NiSnB2O6 (No. 148) | r2SCAN+U | site moments (Ni) 1.74 μB
Rh5Cu (Cm) | r2SCAN | site moments (Cu) 0.11 μB
RbLiNbBr6 (P-31c) | r2SCAN+rVV10 | site moments (Nb) 0.71 μB
CuPd2Mn (No. 123) | r2SCAN | site moments (Mn) 4.13 μB | site moments (Pd) 0.17 μB
La4RuPd (C2/c) | r2SCAN | site moments (Ru) 0.05 μB
AlAgSc4 (No. 12) | r2SCAN | site moments (Ag) 0.03 μB
Co10Fe4CrGe5 (No. 166) | r2SCAN | site moments (Cr) 2.44 μB
Li3MnPdO6 (C2) | r2SCAN | site moments (Mn) 2.38 μB | site moments (Pd) -0.17 μB
Rb2CoMnSe4 (Fddd) | r2SCAN+rVV10 | site moments (Co) 2.41 μB | site moments (Mn) -3.40 μB | site moments (Se) 0.17 μB
VBaKF6 (No. 156) | r2SCAN+U | site moments (V) 1.53 μB
Al2CuS4 (No. 111) | r2SCAN | site moments (Cu) 0.34 μB | site moments (S) 0.11 μB
TaAmYb2O6 (No. 14) | r2SCAN | site moments (Yb) -0.30 μB | site moments (Am) 5.73 μB | site moments (Ta) 0.04 μB